Simulation summary

Q: What does r²SCAN+rVV10 give for CaScSb(001) (P4/nmm)?
A: The vacuum work function is 2.32 eV.

Task: estimate the r²SCAN result for Ni<sub>2</sub>Ga<sub>2</sub>Ge(02-21) (P-3m1) (spin polarization neglected).
Answer: vacuum work function 4.50 eV

Q: What does r²SCAN give for Sc<sub>2</sub>Zr<sub>3</sub>N<sub>4</sub> (C2/m)?
A: The incompressibility is 196 GPa.

Q: What does r²SCAN give for Pa<sub>3</sub>Pd<sub>7</sub>P<sub>4</sub> (C2/m)?
A: The cell volume per atom is 16.9 Å³/atom.

Q: What does r²SCAN give for Ti<sub>2</sub>CuSi<sub>2</sub> (P4/mnc)?
A: The heat of formation is -0.58 eV/atom.

Q: What does HSE06 give for silicon dicarbodiimide (Pn-3m)?
A: The calculated band gap E<sub>g</sub> is 5.57 eV.

Q: What does r²SCAN give for SrPdIn (Pnma)?
A: The shear modulus G is 24 GPa and the Young modulus is 62 GPa.

Task: estimate the r²SCAN+U result for Mg<sub>3</sub>MnO<sub>4</sub> (Cmmm).
Answer: net magnetization 0.00 Bohr magnetons per atom

Q: What does r²SCAN+rVV10 give for Ho2PoS2 (Immm)?
A: The ρ<sub>calc</sub> is 6.66 g/cm3 and the energy relative to competing phases is 20 meV per atom.

Task: estimate the r²SCAN result for Zr<sub>2</sub>BN (I4<sub>1</sub>/amd).
Answer: shear modulus G 148 GPa and Young modulus 358 GPa

Task: estimate the r²SCAN result for Ta2ZnGa2Al3 (P-4m2) (remark: −1.29 eV on another face).
Answer: energy of nitrogen adsorption with the regularized-restored SCAN (r²SCAN) functional -2.18 eV

Q: What does r²SCAN+rVV10 give for a neutral barium vacancy defect in Ba<sub>2</sub>ZnAs<sub>2</sub> (Ibam) (Ba-rich)?
A: The ΔE<sub>f</sub> is 4.02 eV.